Calculated properties

crystal, system, functional, remark, result
"thermal ALD of Ni2Al3 on Al-terminated Ni2Al3(10-11) using Ni(CH2CHCH2)Cp, Al(CH3)2Cl and H2 dosed in that order", "doses: 10 Pa for 2 s then 100 Pa for 10 s then 100 Pa for 10 s, with 5 s purges", a mean-field microkinetic model on optB88-vdW//rev-vdW-DF2 (worse than guessing on published processes), "this model missed its lab check; growth from the precursor alone may be false; the model has no sink for the precursor's carbon, so any that stays limits growth; no growth of Ni2Al3, with solid C favoured; that may be false, as this functional puts deposition too far uphill", net Al growth per cycle (100 °C) 0.00 atoms/nm²; net Ni growth per cycle (100 °C) 0.00 atoms/nm²; net Al growth per cycle (200 °C) 0.016 atoms/nm²; net Ni growth per cycle (200 °C) 0.00 atoms/nm²
"thermal ALD of CuAl2 on Al/Cu-terminated θ-CuAl2(101) from [Cu(iPr-amd)]2, then Al(N(CH3)2)3, then H2", "doses: 10 Pa for 2 s then 100 Pa for 10 s then 100 Pa for 10 s, with 5 s purges, iPr-amd: N,N'-diisopropylacetamidinate", a mean-field microkinetic model on rev-vdW-DF2 (worse than guessing on published processes), "this model missed its lab check; growth from the precursor alone may be false; the precursor already loosens a ligand as it lands; the model has no sink for the precursor's carbon, so any that stays limits growth; saturation is unsure, as dense layers rebuild the surface; no growth of CuAl2, with solid C favoured; that may be false, as this functional puts deposition too far uphill; the co-reactant alone keeps depositing its own metal; not yet steady", net Al growth per cycle (200 °C) 0.00 atoms/nm²; net Cu growth per cycle (200 °C) 0.12 atoms/nm²